First-principles data

Task: estimate the HSE06 result for a defect pair of Zr substituting for Si and a Li interstitial defect in low quartz (SiO2) (remark: shallow levels aren't counted).
Answer: maximum stable charge 1 e

Q: What does HSE06 give for Cl on S's site next to Nb on Mo's site in 2H-MoS2 [P63/mmc] (remark: shallow levels aren't counted)?
A: The maximum stable charge is 0 e and the lowest stable q is -1 e.

Q: What does HSE06 give for a defect pair of O substituting for N and O substituting for N in c-BN (remark: shallow levels aren't counted)?
A: The maximum stable charge is 2 e and the lowest stable q is 0 e.

Task: estimate the HSE06 result for a defect pair of Ta substituting for Hf and the O vacancy in monoclinic ordered Hf0.5Zr0.5O2 [Pc, #7] (ordered mixed crystal) (remark: shallow levels aren't counted).
Answer: maximum stable charge 3 e

Q: What does HSE06 give for C on Si's site next to interstitial O in beta-Si3N4 [P63/m] (remark: C_Si–O_i(+2) can rearrange into a lower defect; C_Si–O_i can rearrange into a lower defect; the host may rearrange around C_Si–O_i(+2); shallow levels aren't counted)?
A: The maximum stable charge is 2 e.

Task: estimate the HSE06 result for a defect pair of O substituting for C and S substituting for C in 4H-SiC (remark: O_C–S_C(+4) may not be converged; shallow levels aren't counted).
Answer: maximum stable charge 4 e

Q: What does HSE06 give for a defect pair of Hf substituting for Al and a H interstitial defect in AlN (remark: shallow levels aren't counted)?
A: The maximum stable charge is 2 e and the lowest stable q is -1 e.

Task: estimate the HSE06 result for a defect pair of Al substituting for Hf and Y substituting for Hf in o-HfO2 [Pca2_1, #29] (remark: the host may rearrange around Al_Hf–Y_Hf(+2); shallow levels aren't counted).
Answer: maximum stable charge 2 e

Q: What does HSE06 give for a defect pair of an As antisite on the Ga site and Be substituting for Ga in GaAs (remark: shallow levels aren't counted)?
A: The maximum stable charge is 1 e and the lowest stable q is -1 e.

Task: estimate the HSE06 result for a defect pair of O substituting for N and a H interstitial defect in GaN (remark: shallow levels aren't counted).
Answer: maximum stable charge 2 e and lowest stable q 0 e

Q: What does HSE06 give for La on Zr's site in monoclinic ZrO2 [P21/c] (remark: the host may rearrange around La_Zr(+2); shallow levels aren't counted)?
A: The maximum stable charge is 2 e.

Q: What does HSE06 give for a defect pair of Pt on a lattice site and Sn on a lattice site in Si (remark: shallow levels aren't counted)?
A: The maximum stable charge is 2 e and the lowest stable q is -1 e.

Task: estimate the HSE06 result for a defect pair of N substituting for O and the Sn vacancy in romarchite (SnO) (remark: shallow levels aren't counted).
Answer: maximum stable charge -1 e and lowest stable q -3 e

Q: What does HSE06 give for a defect pair of P substituting for Si and the O vacancy in zircon-type HfSiO4 (remark: shallow levels aren't counted)?
A: The maximum stable charge is 3 e and the lowest stable q is -3 e.

Task: estimate the HSE06 result for a defect pair of Ge substituting for La and the La vacancy in hexagonal La2O3 (remark: the host may rearrange around Ge_La–v_La(+1); Ge_La–v_La can rearrange into a lower defect; shallow levels aren't counted).
Answer: maximum stable charge 1 e

Task: estimate the HSE06 result for a defect pair of C substituting for N and P substituting for Si in sinoite (Si2N2O) (remark: shallow levels aren't counted).
Answer: maximum stable charge 1 e and lowest stable q -2 e

Task: estimate the HSE06 result for Ga on Sb's site next to Zn on Ga's site in zinc-blende GaSb [F-43m] (remark: shallow levels aren't counted).
Answer: maximum stable charge -1 e and lowest stable q -2 e

Q: What does HSE06 give for Al on Si's site in ZrSiO4 [I41/amd] (remark: shallow levels aren't counted)?
A: The maximum stable charge is 1 e and the lowest stable q is -1 e.

Task: estimate the HSE06 result for a defect pair of F substituting for O and Ge substituting for Ga in monoclinic Ga2O3 (remark: shallow levels aren't counted).
Answer: maximum stable charge 2 e and lowest stable q 0 e

Task: estimate the HSE06 result for a defect pair of Sn on a lattice site and a H interstitial defect in cubic C [Fd-3m, #227] (remark: shallow levels aren't counted).
Answer: maximum stable charge 1 e and lowest stable q -1 e

Task: estimate the HSE06 result for a defect pair of O substituting for P and Te substituting for P in GaP (remark: shallow levels aren't counted).
Answer: maximum stable charge 2 e

Task: estimate the HSE06 result for Ga on Mg's site next to Na on Mg's site in MgO [Fm-3m] (remark: shallow levels aren't counted).
Answer: maximum stable charge 0 e and lowest stable q -2 e

Q: What does HSE06 give for a defect pair of Ga substituting for In and Ti substituting for In in bixbyite In2O3 [Ia-3, #206] (remark: shallow levels aren't counted)?
A: The maximum stable charge is 2 e and the lowest stable q is 1 e.

Task: estimate the HSE06 result for a defect pair of La substituting for Al and Mg substituting for Al in sapphire (Al2O3) (remark: shallow levels aren't counted).
Answer: maximum stable charge 2 e and lowest stable q -1 e